First-principles data

[DFT (PBE)] orthorhombic Fe7Pd (No. 65): calculated energy gap = 0.00 eV